Calculated properties

HSE06 on r2SCAN geometries gives an O atom (bonded to 3 Ga; 2.26 Å from the defect) at interstitial H (charge -1; as a hydroxyl; nearest metals Ga at 2.2 Å, Zn at 2.5 Å, Ga at 2.5 Å, Ga at 2.7 Å and Ga at 3.1 Å) in amorphous Ga-Zn oxide (Ga:Zn = 5:1) (remark: such values missed their lab check; a learned potential made the glass; metals trap two of the electrons; includes a lasting rearrangement of the glass) a quadrupole coupling C_Q of ¹⁷O of 5.05 MHz.
TASK predicts that H interstitial near the amorphous La2O3/amorphous SiO2 interface (1.6 Å from interface 2 in a-La2O3, coordinated by 1 La and 1 O in the +1 charge state and by 4 La in the -1 charge state) (remark: one site in one model; a metastable level in HSE06; includes a wider rearrangement of the stack; the H stays a proton, with its electrons on the stack's own atoms; not converged with the cell's size; its depth differs with its charge; the same calculation in HSE06 missed its lab check) has a transition level above valence band of amorphous La2O3 (0/-1) of 1.59 eV.
rev-vdW-DF2 predicts that B2H6 on unpassivated, bare Pd(111) (0.95 intact molecules per nm²) (remark: at best metastable, as a reacted form is lower in r2SCAN+rVV10) has a shortest bond from adsorbate H to surface Pd of 1.80 Å.
rev-vdW-DF2 gives the sublimation Al2(NMe2)4(Me)2(s) → Al2(NMe2)4(Me)2(g) (molecular lattice, sp. gr. P21/c, primitive-cell Z = 4, hypothetical packing borrowed from the Ga congener, ordered version of a disordered structure) (remark: this method missed its lab check on differences between like compounds; probably too high, as the crystal has no thermal expansion or disorder) a sublimation entropy at 298 K and 1 bar of 216 J/(mol K).
HSE06 gives H_i-Hf_Y in C-type yttrium oxide (charge +1, spin 1/2, on the Y site with 6 O at a mean 2.28 Å, about C1 symmetry, nucleus: O with 4 Y at 2.27 to 2.33 Å and 1 H at 2.38 Å, 2.38 Å from the atom with the most spin) (remark: this charge is never the stable one) a net p spin on the atom (in its PAW sphere) of 0.080 electrons.
r2SCAN+rVV10//rev-vdW-DF2 gives the reaction SiH2I2* → SiH2I* + I* on Si-terminated MnP-type RhSi(011) (axes b < a < c) precovered with 8.8 Cl per nm² (slab cell with a surface area of 1.58 nm²) (remark: not checked against measurements) a reaction energy (each species adsorbed separately) of -0.98 eV.
PBEsol gives v_Mo-O_i in Al8Mo3 intermetallic in C2/m, #12 (Mo vacancy at Wyckoff 2a, monoclinic cell with β = 101°) (remark: not checked against measurements) a formation energy relative to that of O's most stable site (extreme Al-rich limit, where a native defect costs no energy) of 0.00 eV, a formation energy relative to that of O's most stable site (extreme Mo-rich limit, where a native defect costs no energy) of 1.10 eV and a formation energy relative to that of O's most stable site (chemical potentials midway between their two extremes) of 0.00 eV.
r2SCAN+rVV10 predicts that an orthorhombic (Pca2_1) ZrO2(001) ferroelectric capacitor with Cr(110) electrodes at zero bias (film 8 cation planes thick, Cr (bcc) strained to fit the film, abrupt monodomain interfaces, cubic-fluorite reference for polarization, planes numbered starting from the interface P leaves) (remark: not checked against measurements) has an out-of-plane polar cation-anion offset in cation plane 2 of 0.26 Å, an out-of-plane polar cation-anion offset in cation plane 3 of 0.27 Å, an out-of-plane polar cation-anion offset in cation plane 4 of 0.28 Å, an out-of-plane polar cation-anion offset in cation plane 5 of 0.28 Å, an out-of-plane polar cation-anion offset in cation plane 6 of 0.28 Å and an out-of-plane polar cation-anion offset in cation plane 7 of 0.28 Å.
r2SCAN-D4/SMD//B3LYP-D4 predicts that H3PO4-assisted hydrolysis of the Si–N bond in the silicon nitride cluster model Si(NHSiH3)F2-NHSiH3 in aqueous solution (explicit solvation by 3 further H2O, 1 mol dm⁻³ etchant, by an associative mechanism) (remark: this method missed its lab check) has a Gibbs energy of the first intermediate relative to the separated reactants (adduct, 25 °C) of 16.4 kJ/mol.
harmonic transition-state theory on optB88-vdW//rev-vdW-DF2 gives the surface step Al(CH3)3(ads) → Al(CH3)2(ads) + CH3(ads) on Al/Co-terminated CoAl(110) with a preadsorbed PF3 coverage of 3.3 nm⁻² (slab cell with a surface area of 0.91 nm²) (remark: the same calculation in rev-vdW-DF2 missed its lab check on clean surfaces' barriers; no saddle, as the path falls straight to the products; DFT didn't follow the whole path) a log10 of the reaction probability per collision from the gas (300 °C, if the layer doesn't block it) of -1.8.
LAK with a full core hole on r2SCAN geometries gives an O atom (neighbours Zn at 2.02 Å (which has 4 O), In at 2.12 Å (5 O), In at 2.16 Å (5 O), Zn at 2.26 Å (4 O); 1.61 Å from the defect) at an O vacancy (charge +2; the missing O was bonded to 2 In and 2 Zn; nearest metals Zn at 2.1 Å, Zn at 2.2 Å, In at 2.3 Å, In at 2.8 Å and In at 3.3 Å) in amorphous oxide of In and Zn in the atomic ratio 1:1 (spectral broadening 1 eV, measured ZnO peak used as the energy calibration standard) (remark: such values missed their lab check; a learned potential made the glass) an onset of the O K-edge absorption (where the cross-section reaches 0.25 Mb) of 531.53 eV, a centroid of the O K-edge absorption (over 528 to 548 eV) of 538.00 eV, a peak energy of the O K-edge absorption (1st of 3 peaks) of 532.8 eV, a peak energy of the O K-edge absorption (2nd of 3 peaks) of 535.8 eV and a peak energy of the O K-edge absorption (3rd of 3 peaks) of 538.5 eV.
PBEsol on r2SCAN geometries predicts that Sb diffusion by exchange with a vacancy in zirconium nitride in Fm-3m, #225 (substitutional on the Zr site, paired with a Zr vacancy, chemical potentials limited by the elemental phases or spontaneous vacancy formation, competing compounds neglected) (remark: the same calculation in r2SCAN missed its lab check; diffusion in real samples may be far faster) has an activation energy of diffusion with equilibrium vacancies (Zr-rich) of 6.96 eV and an activation energy of diffusion with equilibrium vacancies (N-rich) of 3.99 eV.
harmonic transition-state theory on r2SCAN+rVV10//rev-vdW-DF2 predicts that the decomposition of *(CH3)2NNH2 to *N(CH3)2 and *NH2 on CH2CHCH2-modified Ru(0001) (CH2CHCH2 coverage 2.9 nm⁻²) (slab cell with a surface area of 1.02 nm²) (remark: the same calculation in rev-vdW-DF2 missed its lab check on clean surfaces' barriers; may be too fast, as any rise to the separated fragments isn't counted) has a log10 of the forward rate constant in s⁻¹ (200 °C) of 8.4, a log10 of the forward rate constant in s⁻¹ (300 °C) of 9.2 and a log10 of the forward rate constant in s⁻¹ (400 °C) of 9.8.
HSE06 predicts that a Co_Ga center in α-gallium oxide (remark: this charge state isn't settled) has a distance from the Co atom to its nearest neighbour, O (charge +4) of 1.76 Å, a displacement of the Co atom from the lattice site (charge +4) of 0.36 Å, a distance from the Co atom to its nearest neighbour, O (charge +1) of 1.86 Å, a displacement of the Co atom from the lattice site (charge +1) of 0.15 Å, a distance from the Co atom to its nearest neighbour, O (charge 0) of 1.93 Å and a displacement of the Co atom from the lattice site (charge 0) of 0.15 Å.
rev-vdW-DF2 predicts that SiH3Cl coadsorbed with a pre-existing CH3CH(CH3)O adlayer (4.4 per nm²) on Si-terminated C54-TiSi2(111) (slab cell with a surface area of 1.36 nm²) (remark: this method missed its lab check on clean surfaces; the surface itself rearranges; the layer rearranges into a lower form than its reference; an adsorbed state may be short-lived; the search may have missed a lower arrangement of the layer) has an adsorption energy (negative if bound) of -0.22 eV.
RPBE//rev-vdW-DF2 gives the reaction SiH4* → SiH3* + H* on Si-terminated IrSi(011) (axes b < a < c) precovered with 8.9 Cl per nm² (1.57 nm² cell) (remark: any barrier to entering the layer is left out) an energy of the transition state relative to the gas-phase reactant of 1.26 eV.